First-principles data

compound; space group; case; theory; result
Ba4Ag2N; -; (010) film, about 12 Å thick (on the ordered crystal's own axes), with Pb for the outermost Ba; GAM; average DOS within approximately ±0.2 eV of the Fermi level 0.657 states/eV per atom
tetragonal PdZr₂Hf; P4/mmm, tetragonal; copper atom occupying a palladium lattice site, 1 in 8; SOGGA; average DOS within approximately ±0.4 eV of the Fermi level 0.942 states/eV per atom